DFT results

Crystal	Space group	Case	Method	Result
N2SeTh2(11-20) surface	P-3m1	4.0 Å thin film	GGA-PBEsol	E_vac − E_CBM 2.64 eV
InGa4AlSb6	Pm	Ge substituting for Al, 1 in 4	r²SCAN	a-axis lattice constant 7.650 Å; lattice constant b 4.405 Å; c-axis length 10.74 Å; average bond length at the dopant site (4 nearest neighbors) 2.712 Å; volume change per atom 0.746 %